Task: estimate the r2SCAN+rVV10//rev-vdW-DF2 result for the reaction Cu(P(CH3)3)(acac)* → Cu(acac)* + P(CH3)3* on Al/Cu-terminated η2-CuAl(001) (axes b < c < a) (acac: acetylacetonate) (remark: this method puts whole depositions too far uphill).
Answer: ΔE$_{r}$ (each adsorbed species calculated separately) -0.25 eV

Q: What does RPBE on r2SCAN geometries give for vacancy-mediated migration of Nb in RuTi (space group Pm$\bar{3}$m, #221) (occupying the Ti lattice site, associated with a missing Ti atom) (remark: the same calculation in r2SCAN missed its lab check)?
A: The activation energy of diffusion at a fixed vacancy concentration is 2.67 eV.

Q: What does RPBE give for Cu_Si substitutional defect at the coincidence-site interface of tetragonal-phase MoSi$_{2}$(110) and Ta-terminated WC-structured TaN(0001) (Γ = 1/0.71 atoms/nm², 4:9 interface supercell, twisted by 0.1°, TaN lattice strained 2.8% and 2.5%) (remark: not checked against measurements; an idealized interface, with no sites tried inside the TaN)?
A: The minimum segregation energy over all sites, relative to a substitutional site in bulk MoSi$_{2}$ (negative if bound) is -0.97 eV.

Task: estimate the PBEsol ΔSCF on r2SCAN+rVV10 geometries result for a surface O atom (bonded to Si, and to Zr of the adsorbate; 0.2 Å below the adsorbate-free surface's top heavy atom) beside the adsorbed product of the step O-Zr(C5H5)(NMe2)2* + O3 → O-Zr(NMe2)2(C5H5O3)* (earlier: ZrCp(NMe2)3 binds at O-H and loses NMe2 as HNMe2) on SiO$_{2}$(101) (α-cristobalite, single SiOH: 4.9 nm⁻²) (adsorbed at a surface density of 0.61 × 10¹⁴ per cm²) (remark: its lab check passed, but had no case like this; the product may have lower forms).
Answer: E$_{B}$(O 1s) (adsorbate-free surface E$_{vac}$ = 0, calibrated to one experimental line) 536.39 eV and ΔBE(O 1s) vs. the substrate peak -1.55 eV

Task: estimate the optB88-vdW//rev-vdW-DF2 result for Ir(C$_{2}$H$_{4}$)$_{2}$(C5H7O2) on CO-precovered Ir(211) (7.7 CO per nm²) (1.82 nm² cell, acac: acetylacetonate) (remark: the same calculation in rev-vdW-DF2 missed its lab check on clean surfaces; it may split as it lands).
Answer: weakening of adsorption relative to the clean surface (positive if weaker) 1.95 eV

Q: What does r2SCAN with HSE06 band edges give for interstitial Au in luzonite Ga3AlAs4 (space group P-43m) (an ordered alloy) (remark: a lower state may be missing)?
A: The most positive thermodynamically stable charge state is 1 e and the lowest stable net charge is -1 e.

Q: What does r2SCAN give for an O atom (bonded to 4 In at 2.16 to 2.24 Å) in amorphous multicomponent oxide with In, Ga and Zn cations in a mole ratio of 5:1:6 (pristine, quenched model 6) (remark: such values missed their lab check; a learned potential made the glass)?
A: The ¹⁷O C_Q is -1.52 MHz and the η$_{Q}$ is 0.50.

Q: What does HISS give for Nb on the Zr site in monoclinic ZrO$_{2}$ (space group P2$_{1}$/c, #14) (net spin moment: 1 μB for charge 0, 2 μB for charge -1) (remark: the host also self-traps holes; such values missed their lab check)?
A: The emission linewidth at 0 K for hole capture by the -1 charge state is 0.59 eV.

Q: What does r2SCAN give for one impact of a neutral 25 eV Ar atom on β-Si3N4(0001) with 6.0 NH2 and 6.0 NH per nm², after 6.0 exchanges per nm² of NH2 for Cl (incident along the normal, aimed at a point 0.1 Å from the highest Si atom, on a line that passes 1.00 Å from Cl 1.7 Å above the top and 0.10 Å from Si 0.1 Å below the top, slab at 0 K, at the moment of the greatest force on the projectile) (remark: not checked against measurements; one trajectory, not a mean)?
A: The PE vs. resting slab + distant projectile is 9.21 eV.

Q: What does r2SCAN give for an In atom (with a share of the trapped electrons; neighbours O at 2.10, 2.38 and 2.54 Å; nearest metal Ga at 3.04 Å; 2.52 Å from the defect) at an O vacancy holding one H (charge -1; as H on metal; the missing O was bonded to 1 In and 3 Ga; nearest metals Ga at 1.7 Å, Ga at 1.9 Å, Ga at 2.2 Å, In at 2.5 Å and Ga at 3.4 Å) in amorphous In-Ga oxide (In:Ga = 1:2) (remark: such values missed their lab check, which had only other elements; a learned potential made the glass; it may ionize in a larger cell; metals trap two of the electrons, and in HSE06 such forms are almost never as stable as charge +1)?
A: The ¹¹⁵In quadrupolar coupling constant C_Q is -394 MHz and the η$_{Q}$ is 0.34.

Task: estimate the RPBE on r2SCAN geometries result for vacancy-mediated migration of Co in MoSi$_{2}$ (space group I4/mmm, #139) (at a Mo lattice site with a paired Mo vacancy, rich limits bounded by the pure elements or by spontaneously forming vacancies, no competing compounds included) (remark: the same calculation in r2SCAN missed its lab check; may not be converged with the cell's size; an upper bound; a lower path may be missing; diffusion in real samples may be far faster).
Answer: activation energy of diffusion with equilibrium vacancies, Mo-rich 9.12 eV and activation energy of diffusion with equilibrium vacancies, Si-rich 7.74 eV

Task: estimate the r2SCAN on HSE06 geometries result for S on the O site paired with W on the Hf site in monoclinic HfO$_{2}$ (charge 0, spin 1, on the O site with 3 Hf at a mean 2.08 Å, about C1 symmetry, nucleus: S with 1 W at 2.28 Å and 2 Hf at 2.39 to 2.53 Å, part of the defect, 2.28 Å from the atom with the most spin) (remark: the isotropic part lacks core polarization).
Answer: isotropic hyperfine parameter a for ³³S -3.63 MHz and anisotropic ³³S hyperfine parameter b (A∥ = a + 2b) -1.28 MHz

Task: estimate the HSE06 result for substitutional O in cubic diamond (C) (net spin moment: 1 μB for charge -1, 0 μB for charge -2).
Answer: (−1/−2) level relative to the valence band maximum 5.18 eV and (−1/−2) level's depth below the conduction band minimum 0.12 eV

Q: What does HSE06 give for a Si vacancy with added 3 H near the interface of pseudomorphic Si0.5Ge0.5 on Si(001) (d$_{int}$ = 3.4 Å (in Si, from interface #1)) (remark: one site in one model; this method missed its lab check)?
A: The ε(0/-1) − E$_{VBM}$, Si$_{0.5}$Ge$_{0.5}$ is 0.41 eV.

Task: estimate the r2SCAN result for interstitial Ni in amorphous Ni$_{50}$Ta$_{50}$ (optimized from starting points in the largest free-volume pockets, avg. over sites) (remark: not checked against measurements; a learned potential made the glass).
Answer: incorporation energy with respect to bulk Ni -0.03 eV

Q: What does r2SCAN+rVV10 give for a shorted capacitor of wurtzite AlN (0001) between TaC(110) electrodes (8 cation planes thick, rock-salt TaC strained to fit the film, abrupt single-domain model, at the interface that the polarization points toward) (remark: not checked against measurements; an electrode reconstructed)?
A: The Al(film)–C(electrode) contacts per unit interface area is 6.0 per nm², the shortest Al(film)–C(electrode) distance is 2.10 Å, the average Al(film)–C(electrode) contact distance is 2.19 Å, the Al(film)–Ta(electrode) contacts per unit interface area is 19.2 per nm², the shortest Al(film)–Ta(electrode) distance is 2.65 Å and the average Al(film)–Ta(electrode) contact distance is 3.01 Å.

Task: estimate the ωB97M-V/SMD//B3LYP-D4 result for Si-O bond breaking by H$_{3}$PO$_{4}$ in the water-solvated Si(CH$_{3}$)(OH)$_{2}$-OSiH$_{3}$ cluster model of a low-permittivity organosilicate (plus 6 explicit H2O, etchant conc. 1 M, proceeding associatively) (remark: this method missed its lab check).
Answer: gas-phase electronic contribution to ΔG‡ at 25 °C -18.0 kJ/mol, ΔΔG‡_solv (continuum model, 25 °C) 22.7 kJ/mol, contribution of the zero-point energy change to the free energy of activation at 25 °C 6.2 kJ/mol, thermal enthalpy contribution to ΔG‡ at 25 °C -2.6 kJ/mol and entropic contribution (−TΔS‡) to the Gibbs free energy of activation at 25 °C 61.3 kJ/mol

Task: estimate the r2SCAN ΔSCF result for the nearest metal to an H on metal at an O vacancy holding one H (charge -1; with two electrons trapped on metals) in non-crystalline InGaZnO$_{4}$ formed by cooling at 3 kelvin per picosecond (remark: not checked against measurements; a learned potential made the glass; without the cell's charged background, about 0.2 eV higher per unit of positive charge; some sites may ionize in a larger cell; most sites are probably less stable than at charge +1).
Answer: site-averaged In 3d CLS (6 In sites, site BE minus mean In BE in the defect-free film) -0.10 eV, lowest shift in In 3d core-electron binding energy (ΔCEBE) among 6 indium sites, measured from the indium mean in the defect-free film -0.58 eV and In 3d core-level binding energy shift relative to the In average in the defect-free film (maximum over 6 sites where the atom is In) 0.23 eV

Task: estimate the PBEsol result for Bi_2/β-Mo$_{2}$N(001) (bare surface) (most favorable stacked or standing-up configuration).
Answer: minimum Bi–Bi distance within the cluster 2.89 Å, d$_{min}$(N_surf) 2.52 Å, sum of the Bader charges of the cluster atoms -0.21 e, cluster net spin magnetic moment from Hirshfeld analysis 1.6 μB and binding energy of the cluster to the surface, relative to the free cluster in the same frozen geometry (positive if bound) 1.63 eV

Q: What does r2SCAN give for Ta at the coincidence interface of Ir(111) with O-terminated α-quartz SiO2(0001) (one solute atom per 0.83 nm², matched at 13:4 surface cells, rotated by 13.9°, SiO2 strained by -0.4% and -0.4%) (remark: not checked against measurements; an idealized interface, with no sites tried inside the SiO2; the partner has distorted; may depend strongly on the coverage; the fracture surfaces are metastable; the bare oxygen-rich face may have a lower form)?
A: The E$_{seg}$^FS, solute from a bulk substitutional site in Ir to the Ir fracture surface (negative = binding) is -0.56 eV.

Task: estimate the HSE06 result for carbon on the oxygen site near the interface of a-HfO$_{2}$ on a-In$_{3}$GaZn$_{2}$O$_{8}$ (6.4 Å from interface 2 on the amorphous In$_{3}$GaZn$_{2}$O$_{8}$ side) (remark: one site in one model; shallow levels aren't counted; includes a wider rearrangement of the stack).
Answer: most stable defect charge state with the Fermi energy at the amorphous In$_{3}$GaZn$_{2}$O$_{8}$ valence-band edge 6 e and most stable charge state when E$_{F}$ lies at the CBM of a-In$_{3}$GaZn$_{2}$O$_{8}$ 4 e

Q: What does PBEsol on HSE06 geometries give for interstitial O (charge +1; spin moment 1 μB; 4.2 Å into the amorphous HfO2 from the interface; nearest its centre are O at 0.0 Å, O at 1.3 Å and Hf at 2.4 Å) in a stack of HfO$_{2}$ on InGaZnO$_{4}$ (both amorphous) (remark: atoms' shifts narrowly missed their lab check; one small model of the interface; includes a wider rearrangement of the stack; atoms move off their sites)?
A: The defect-induced initial-state ΔE$_{B}$(Hf 4f) for one atom at a distance of 2.7 Å from the defect center is 0.39 eV, the defect-induced O 1s core-level binding energy shift (initial-state approximation, mean of 2 atoms at 2.8 Å from the defect centre) is 0.12 eV, the defect-induced initial-state ΔE$_{B}$(O 1s) for one atom at a distance of 2.9 Å from the defect center is 0.11 eV, the defect-induced initial-state ΔE$_{B}$(O 1s) for one atom at a distance of 3.4 Å from the defect center is 0.19 eV, the defect-induced initial-state ΔE$_{B}$(Hf 4f) for one atom at a distance of 3.4 Å from the defect center is 0.26 eV and the defect-induced initial-state ΔE$_{B}$(O 1s) for one atom at a distance of 3.5 Å from the defect center is 0.25 eV.

Q: What does HSE06 give for an interfacial N dangling bond backed by two Si and one Ga, with F added, in Si$_{3}$N$_{4}$ on the polar faces of Al$_{0.25}$Ga$_{0.75}$N (interface 1, a-Si$_{3}$N$_{4}$ on the metal face of Al$_{0.25}$Ga$_{0.75}$N(0001), 1.4 Å into the Si$_{3}$N$_{4}$) (remark: one site in one model; the carrier is trapped on other atoms nearby; the site was built around H, so may be tight; a lower structure may be missing; a nearby site is lower; a lower state of another sort isn't counted; not checked against measurements)?
A: The energy gain on capture of a free F atom (positive if bound) without change of the charge state 0 is 1.57 eV.

Task: estimate the DD-PBE0 on HSE06 geometries result for C on the B site paired with C on the B site in cubic BN (charge state +1, total spin 1/2, point group approx. Cs).
Answer: net spin magnetization summed over all B sites 0.15 electrons, net spin magnetization summed over all C sites 0.61 electrons and net spin magnetization summed over all N sites 0.24 electrons